First-principles data

compound & theory & remark & result \\
\hline
amorphous 50Ta2O5-35Nb2O5-15La2O3 (mol%) & r2SCAN+rVV10 & a learned potential made the glass; this method failed its lab check; its conductivities tend to be low & Allen-Feldman thermal conductivity (600 K) 0.772 W/(m K) \\
amorphous Si52Mg48 oxynitride with 41% N & r2SCAN with HSE06's shift & a learned potential made the glass & theoretical Tauc gap 4.914 eV; refractive index at 633 nm 1.779 \\
a-Si0.82Al0.18O0.362N1.032 & r²SCAN & a learned potential made the glass & static dielectric constant 7.688 \\
amorphous Ge34As15Se51 & r2SCAN+rVV10 & a learned potential made the glass & mean Born charge (As) 0.39 e; mean Born charge (Ge) 2.13 e; mean Born charge (Se) -1.52 e \\